Calculated properties

crystal & symmetry & case & theory & remark & result & expt. \\
\hline
HfNb2 & Cmmm, #65 & - & hybrid DFT (HSE06) & - & calculated band gap 0.00 eV & - \\
GeSe2 & I-42d, #122 & -1.5% isotropic strain within the (110) plane & DFT (r2SCAN) & - & volume 27.8 Å³/atom & - \\
Au3Cu & Pmm2, #25 & - & DFT (LDA) & doubtful: it includes the strain energy of another functional's geometry & formation energy 0.05 eV/atom & Au3Cu (phase not stated): formation enthalpy = -16.1 kJ/mol (298 K) \\
In2PdZr & P4/mmm, #123 & - & rev-vdW-DF2 & - & formation energy -0.43 eV/atom & - \\
chalcopyrite MgP2Si & - & [110] axis strained uniaxially by +2% & DFT (PBEsol) & - & energy relative to the unstrained cell 1.709 meV/atom; uniaxial stress, positive in tension 1.310 GPa & - \\
K2Li2Se4Ti & C222, #21 & in the K2Li2TiTe4 lattice & RS-DDH+SOC & - & calculated smallest direct gap 3.948 eV & - \\
wurtzite CdS & - & +4.5% equibiaxial strain in (0001), other strain components zero & Stillinger-Weber (force field) & - & energy relative to the unstrained cell 44.76 meV/atom; mean in-plane stress, positive in tension 5.926 GPa & - \\
Al2InN4Sc & P-4m2, #115 & - & hybrid DFT (HSE06) & - & volume 12.5 Å³/atom & - \\
Hg4STe3 & Cm, #8 & in the Cd4STe3 lattice & DFT (PBEsol) & - & lowest optical phonon at the zone centre (negative if imaginary) 14.97 cm⁻¹ & - \\
AgMgPdSr & R3m, #160 & - & DFT (r2SCAN) & - & density 5.499 g/cm³; mean distance to the nearest neighbour 2.827 Å; lattice constant a 4.620 Å; lattice constant c 15.98 Å; mean distance from the Sr site to its 14 nearest neighbours 3.537 Å & - \\
FeHf2Mn3 & R-3m, #166 & [0001] axis strained uniaxially by +2% & DFT (PBEsol) & - & lowest optical phonon at the zone centre (negative if imaginary) 139.1 cm⁻¹ & - \\
Cd2O3Zn & Cc, #9 & - & PET-MAD-S 1.6+D3(BJ) (machine-learned potential) & - & volume 14.4 Å³/atom & - \\